Calculated properties

[rev-vdW-DF2] CH₂CHCHCHCCH(ads) on Al-terminated CuAl₂(001), θ phase: shortest C–Al bond length between adsorbate and surface = 2.01 Å, largest C-C bond length inside the adsorbate = 1.53 Å